Calculated properties

IrRhAl (Pmmm) / PBEsol / formation energy 0.0 eV/atom
W3MoS4Se4 (P3m1) / PET-OMAD-S (machine-learned potential) (remark: doubtful: it includes the strain energy of another functional's geometry) / formation energy -0.8 eV/atom